InGa2Al2P5 (Cm) by PET-MAD-S 1.6+D3(BJ) (machine-learned potential) -> K_0 78 GPa
magnesium cadmium oxide Mg2CdO3 (Immm, orthorhombic), +3% (001) biaxial strain by optB88-vdW -> directionally averaged hole effective mass (harmonic mean) 1.259 m_0, ΔE vs. the undeformed cell 17.81 meV/atom, mean biaxial stress (tension positive) 8.107 GPa